When SiGe (#4) (4/4 SL) is calculated with GGA-PBEsol, the median optical transition energy is 2.339 eV. We ran r²SCAN on BaCdBiH (#129) and found that its median optical transition energy is 3.008 eV. We ran HSE on Cd$_4$SeTe$_3$ (#160) and found that its median optical transition energy is 5.203 eV. When AuO (#12) is calculated with rev-vdW-DF2, the median optical transition energy is 1.592 eV. When cadmium cyanamide (#166) is calculated with BEEF-vdW, the median optical transition energy is 6.605 eV. We ran HSE on LaYAl2O6 (P4/mmm) (1 + 1 superlattice) and found that its median optical transition energy is 11.05 eV. We ran GGA-PBEsol on MgCdC$_3$ (#13) (2/2 SL) and found that its median optical transition energy is 3.421 eV. When reidite (zirconium silicate) (#88) is calculated with r²SCAN, the median optical transition energy is 9.847 eV. We ran B1WC on scandium nitride (#136) and found that its median optical transition energy is 7.033 eV. We ran HSE on Sc2AlGaN4 (Pm) (2 + 2 superlattice) and found that its median optical transition energy is 7.457 eV. When Rb$_6$TeSe$_5$ (#157) is calculated with mBJ, the median optical transition energy is 7.276 eV. When Ga$_2$Se$_2$S (#109) is calculated with B3LYP, the median optical transition energy is 6.847 eV.